formula & space group & theory & remark & highest Γ-point phonon frequency [cm-1] \\
\hline
ordered InSe0.5S0.5 & P-6m2 & DFT (LDA) & without LO-TO splitting & 282 \\